r²SCAN with half a core hole predicts that an O atom (neighbours Ga at 1.88 Å (which has 3 O), Zn at 1.92 Å (4 O), In at 2.09 Å (5 O); 2.92 Å from the defect) at an O vacancy (charge 0; the missing O was bonded to 3 Ga and 1 Zn; nearest metals Ga at 1.4 Å, Ga at 1.8 Å, Ga at 2.4 Å, Zn at 2.5 Å and Ga at 3.7 Å) in amorphous InGaZnO_x (In/Ga/Zn molar ratio 1/4/1) (remark: such values missed their lab check; a learned potential made the glass) has a shift of the onset of the O K-edge absorption (relative to the same atom without the defect) of -0.60 eV and a shift of the centroid of the O K-edge absorption (relative to the same atom without the defect) of 0.01 eV.
LAK with a full core hole on r²SCAN geometries predicts that an O atom (neighbours Ga at 1.91 Å (which has 5 O), Zn at 1.97 Å (4 O), Ga at 1.98 Å (4 O), In at 2.23 Å (6 O); 2.34 Å from the defect) at an O vacancy (charge 0; the missing O was bonded to 1 In, 2 Ga and 1 Zn; nearest metals In at 1.6 Å, Ga at 1.6 Å, Ga at 2.7 Å, Zn at 3.1 Å and Ga at 3.2 Å) in amorphous InGaZnO_x (In/Ga/Zn molar ratio 3/2/1) (remark: such values missed their lab check; a learned potential made the glass; the structure isn't a minimum in HSE06) has a shift of the onset of the O K-edge absorption (relative to the same atom without the defect) of -0.30 eV and a shift of the centroid of the O K-edge absorption (relative to the same atom without the defect) of -0.05 eV.
r²SCAN with half a core hole predicts that an O atom (of a hydroxyl; neighbours Zn at 2.06 Å (which has 4 O), In at 2.23 Å (6 O), In at 2.28 Å (5 O); H at 0.982 Å; 0.98 Å from the defect) at interstitial H (charge +1; as a hydroxyl; nearest metals In at 2.4 Å, Zn at 2.5 Å, In at 2.6 Å, Zn at 2.9 Å and In at 3.2 Å) in a-In-Zn-O (cation ratio In:Zn = 5:1) (remark: such values missed their lab check; a learned potential made the glass) has a shift of the onset of the O K-edge absorption (relative to the same atom without the defect) of 2.01 eV and a shift of the centroid of the O K-edge absorption (relative to the same atom without the defect) of 1.39 eV.
LAK with a full core hole on r²SCAN geometries predicts that an O atom (neighbours Zn at 2.02 Å (which has 4 O), Zn at 2.02 Å (4 O), In at 2.08 Å (5 O), In at 2.10 Å (5 O); 2.67 Å from the defect) at an O vacancy (charge +2; the missing O was bonded to 4 In; nearest metals In at 2.0 Å, In at 2.3 Å, In at 2.4 Å, In at 2.4 Å and Ga at 3.3 Å) in amorphous InGaZnO_x (In/Ga/Zn molar ratio 3/1/2) (remark: such values missed their lab check; a learned potential made the glass; includes a lasting rearrangement of the glass) has a shift of the onset of the O K-edge absorption (relative to the same atom without the defect) of -1.57 eV and a shift of the centroid of the O K-edge absorption (relative to the same atom without the defect) of 0.17 eV.
LAK with a full core hole on r²SCAN geometries gives an O atom (neighbours Ga at 1.91 Å (which has 3 O), In at 2.09 Å (6 O), In at 2.10 Å (6 O); 3.18 Å from the defect) at an O vacancy (charge 0; the missing O was bonded to 1 In and 2 Ga; nearest metals Ga at 1.5 Å, Ga at 1.8 Å, In at 2.9 Å, In at 2.9 Å and Zn at 3.2 Å) in amorphous InGaZnO_x (In/Ga/Zn molar ratio 1/2/1) (remark: such values missed their lab check; a learned potential made the glass) a shift of the onset of the O K-edge absorption (relative to the same atom without the defect) of -0.47 eV and a shift of the centroid of the O K-edge absorption (relative to the same atom without the defect) of 0.08 eV.
LAK with a full core hole on r²SCAN geometries gives an O atom (neighbours Ga at 1.90 Å (which has 4 O), Zn at 1.96 Å (5 O), In at 2.07 Å (4 O); 2.66 Å from the defect) at an O vacancy (charge 0; the missing O was bonded to 4 In; nearest metals In at 2.0 Å, In at 2.1 Å, In at 2.5 Å, In at 2.5 Å and Ga at 3.5 Å) in low-density amorphous InGaZnO4 (5.53 g/cm³) (remark: such values missed their lab check; a learned potential made the glass) a shift of the onset of the O K-edge absorption (relative to the same atom without the defect) of -0.72 eV and a shift of the centroid of the O K-edge absorption (relative to the same atom without the defect) of -0.18 eV.
LAK with a full core hole on r²SCAN geometries predicts that an O atom (of a hydroxyl; neighbours Ga at 1.90 Å (which has 4 O), Ga at 1.94 Å (4 O); H at 0.979 Å; 0.98 Å from the defect) at interstitial H (charge +1; as a hydroxyl; nearest metals Ga at 2.4 Å, Ga at 2.4 Å, Ga at 3.0 Å, Ga at 3.1 Å and In at 3.4 Å) in amorphous In-Ga oxide (In:Ga = 1:2) (remark: such values missed their lab check; a learned potential made the glass) has a shift of the onset of the O K-edge absorption (relative to the same atom without the defect) of 2.87 eV and a shift of the centroid of the O K-edge absorption (relative to the same atom without the defect) of 0.94 eV.
LAK with a full core hole on r²SCAN geometries gives an O atom (neighbours In at 2.04 Å (which has 5 O), In at 2.11 Å (5 O), In at 2.14 Å (5 O); 2.62 Å from the defect) at an O vacancy (charge +2; the missing O was bonded to 4 In; nearest metals In at 2.1 Å, In at 2.4 Å, In at 2.4 Å, In at 2.7 Å and In at 3.6 Å) in amorphous In-Ga-Zn oxide (In:Ga:Zn = 10:1:1) (remark: such values missed their lab check; a learned potential made the glass) a shift of the onset of the O K-edge absorption (relative to the same atom without the defect) of -0.24 eV and a shift of the centroid of the O K-edge absorption (relative to the same atom without the defect) of 0.04 eV.
r²SCAN with a full core hole gives an O atom (neighbours Zn at 1.93 Å (which has 3 O), In at 2.19 Å (6 O), In at 2.20 Å (6 O), In at 2.32 Å (5 O); 2.56 Å from the defect) at an O vacancy (charge +2; the missing O was bonded to 2 In and 2 Zn; nearest metals Zn at 2.4 Å, In at 2.5 Å, Zn at 2.7 Å, In at 2.8 Å and Zn at 2.9 Å) in a-In-Zn-O (cation ratio In:Zn = 1:1) (remark: such values missed their lab check; a learned potential made the glass) a shift of the onset of the O K-edge absorption (relative to the same atom without the defect) of -0.09 eV and a shift of the centroid of the O K-edge absorption (relative to the same atom without the defect) of 0.06 eV.
r²SCAN with half a core hole predicts that an O atom (neighbours Ga at 1.86 Å (which has 4 O), Ga at 1.91 Å (4 O), In at 2.10 Å (5 O); 1.48 Å from the defect) at an O vacancy (charge +2; the missing O was bonded to 1 In and 2 Ga; nearest metals Ga at 1.9 Å, In at 2.0 Å, Ga at 2.2 Å, In at 2.9 Å and Ga at 3.6 Å) in amorphous InGaZnO_x (In/Ga/Zn molar ratio 2/3/1) (remark: such values missed their lab check; a learned potential made the glass; includes a lasting rearrangement of the glass) has a shift of the onset of the O K-edge absorption (relative to the same atom without the defect) of 0.51 eV and a shift of the centroid of the O K-edge absorption (relative to the same atom without the defect) of 0.39 eV.
LAK with a full core hole on r²SCAN geometries predicts that an O atom (of a hydroxyl; neighbours Zn at 1.97 Å (which has 4 O), Zn at 1.97 Å (4 O), Zn at 2.10 Å (4 O); H at 0.986 Å; 0.99 Å from the defect) at interstitial H (charge +1; as a hydroxyl; nearest metals Zn at 2.4 Å, Zn at 2.5 Å, Zn at 2.6 Å, Ga at 2.9 Å and Zn at 3.2 Å) in amorphous InGaZnO_x (In/Ga/Zn molar ratio 2/1/3) (remark: such values missed their lab check; a learned potential made the glass; includes a lasting rearrangement of the glass) has a shift of the onset of the O K-edge absorption (relative to the same atom without the defect) of 2.25 eV and a shift of the centroid of the O K-edge absorption (relative to the same atom without the defect) of 0.80 eV.
LAK with a full core hole on r²SCAN geometries predicts that an O atom (neighbours Ga at 1.86 Å (which has 4 O), Ga at 2.09 Å (4 O), In at 2.17 Å (6 O), In at 2.33 Å (6 O); 2.36 Å from the defect) at an O vacancy (charge 0; the missing O was bonded to 1 In and 2 Ga; nearest metals In at 1.5 Å, Ga at 1.6 Å, Ga at 2.4 Å, Zn at 2.7 Å and In at 3.4 Å) in amorphous InGaZnO_x (In/Ga/Zn molar ratio 3/1/1) (remark: such values missed their lab check; a learned potential made the glass) has a shift of the onset of the O K-edge absorption (relative to the same atom without the defect) of -0.17 eV and a shift of the centroid of the O K-edge absorption (relative to the same atom without the defect) of -0.32 eV.